DFT results

sulvanite-type copper niobium selenide | PBEsol | heat of formation -0.40 eV/atom
AgAlMo2O8 in P2, monoclinic | PBE | heat of formation -1.88 eV/atom
AgCuMnO3 in Pnna, orthorhombic | PBE+U | heat of formation -1.07 eV/atom
La2YLuO6 in P3m1 | r²SCAN (remark: doubtful: it includes the strain energy of another functional's geometry) | heat of formation -3.68 eV/atom
AgLiSe in P4/mmm, tetragonal | PET-OMAD-S (machine-learned potential) | heat of formation -0.39 eV/atom
anticotunnite sodium monosulfide | PET-OMat-S (machine-learned potential) | heat of formation -1.04 eV/atom [measured: Na2S (cubic, Fm-3m): formation enthalpy = -372 kJ/mol (298 K)]
CaScSe2Te2Y in P2/m, monoclinic | PET-OMat-S (machine-learned potential) | heat of formation -1.62 eV/atom
Ba2FeTaO6 in P4/mmm | PBEsol | heat of formation -2.66 eV/atom